Computed values

* rutile GeO2, clean (110) surface, ordered monolayer of the amine C8H19N (R-NH2 → RNH2*, R = octyl), 2.8 × 10¹⁴ molecules/cm², 1 per cell: rev-vdW-DF2 (remark: sensitive to the slab's thickness) n(gauche) for the tail bonds 0 per cell, avg. no. of bonds to substrate 1 per molecule, distance from the adsorbed molecule's N to the surface Ge it is bonded to 2.07 Å
* pristine Nb(110), ordered monolayer of the amine C12H27N (R-NH2 → RNH2*, R = dodecyl), 4.34 × 10¹⁴ molecules/cm², 1 per cell: rev-vdW-DF2 n(gauche) for the tail bonds 0 per cell, avg. no. of bonds to substrate 1 per molecule, distance from the adsorbed molecule's N to the surface Nb it is bonded to 2.37 Å
* adsorbate-free α-Al2O3(1-102), ordered monolayer of the amine C4H11N (R-NH2 → RNH2*, R = butyl), 2.74 × 10¹⁴ molecules/cm², 2 per cell: rev-vdW-DF2 n(gauche) for the tail bonds 0 per cell, avg. no. of bonds to substrate 1 per molecule, mean bond length between adsorbate N and surface Al 2.02 Å
* β-Si3N4(0001) with 6.0 OH and 6.0 NH per nm², ordered monolayer of the silanetriol C11H27NO3Si (O-H* + R-Si(OH)3 → O-Si(OH)2R* + H2O, R = 11-aminoundecyl), 2 molecules per nm², 1 per cell: rev-vdW-DF2 (remark: the silanes aren't cross-linked) n(gauche) for the tail bonds 0 per cell, avg. no. of bonds to substrate 1 per molecule, distance from the adsorbed molecule's Si to the surface O it is bonded to 1.67 Å
* bare CoSi2(111), ending in a Si-Co-Si trilayer, ordered monolayer of the amine C18H39N (R-NH2 → RNH2*, R = octadecyl), 4.1 × 10¹⁴ molecules/cm², 2 per cell: rev-vdW-DF2 (remark: not every molecule is bonded to the surface) n(gauche) for the tail bonds 0 per cell, avg. no. of bonds to substrate 0.5 per molecule, distance from the adsorbed molecule's N to the surface Si it is bonded to 1.95 Å
* bare tetragonal SrTiO3(001), TiO2-ended, ordered monolayer of the amine C18H39N (R-NH2 → RNH2*, R = octadecyl), 4.95 × 10¹⁴ molecules/cm², 3 per cell: rev-vdW-DF2 n(gauche) for the tail bonds 0 per cell, avg. no. of bonds to substrate 1 per molecule, mean bond length between adsorbate N and surface Ti 2.30 Å
* Ge(100)-(2×1), with one H on each dimer atom, ordered monolayer of the alkene C13H27N (Ge-H* + R-CH=CH2 → Ge-CH2CH2R*, R = 11-aminoundecyl), 3.13 molecules per nm², 1 per cell: rev-vdW-DF2 n(gauche) for the tail bonds 0 per cell, avg. no. of bonds to substrate 1 per molecule, distance from the adsorbed molecule's C to the surface Ge it is bonded to 2.00 Å
* adsorbate-free RuAl(110), ordered monolayer of the alkyne C6H10 (R-C≡CH → RCC* + ½ H2, R = butyl), 3.19 × 10¹⁴ molecules/cm², 2 per cell: rev-vdW-DF2 (remark: r2SCAN+rVV10's magnetism here may be an artefact) n(gauche) for the tail bonds 0 per cell, avg. no. of bonds to substrate 4 per molecule, mean bond length between adsorbate C and surface Ru 2.04 Å, mean bond length between adsorbate C and surface Al 2.38 Å
* bare AlN(10-10), ordered monolayer of the carboxylic acid C19H38O2 (R-COOH → RCOO* + H*, R = octadecyl, H* on a surface anion), 2.59 molecules per nm², 2 per cell: rev-vdW-DF2 n(gauche) for the tail bonds 1 per cell, avg. no. of bonds to substrate 2 per molecule, mean bond length between adsorbate O and surface Al 1.88 Å
* pristine Pt(111), ordered monolayer of the amine C8H19N (R-NH2 → RNH2*, R = octyl), 3.75 × 10¹⁴ molecules/cm², 1 per cell: rev-vdW-DF2 n(gauche) for the tail bonds 0 per cell, avg. no. of bonds to substrate 1 per molecule, distance from the adsorbed molecule's N to the surface Pt it is bonded to 2.15 Å
* pristine Ir(111), ordered monolayer of the carboxylic acid C13H23F3O2 (R-COOH → RCOO* + ½ H2, R = 12,12,12-trifluorododecyl), 3.14 × 10¹⁴ molecules/cm², 1 per cell: rev-vdW-DF2 n(gauche) for the tail bonds 0 per cell, avg. no. of bonds to substrate 2 per molecule, mean bond length between adsorbate O and surface Ir 2.10 Å
* unmodified ZrO2(001) in the monoclinic phase, ordered monolayer of the amine C12H27N (R-NH2 → RNH2*, R = dodecyl), 3.73 × 10¹⁴ molecules/cm², 1 per cell: rev-vdW-DF2 n(gauche) for the tail bonds 0 per cell, avg. no. of bonds to substrate 1 per molecule, distance from the adsorbed molecule's N to the surface Zr it is bonded to 2.40 Å
* adsorbate-free NiAl(110), ordered monolayer of the amine C8H19N (R-NH2 → RNH2*, R = octyl), 3.46 × 10¹⁴ molecules/cm², 2 per cell: rev-vdW-DF2 n(gauche) for the tail bonds 0 per cell, avg. no. of bonds to substrate 1 per molecule, mean bond length between adsorbate N and surface Al 2.13 Å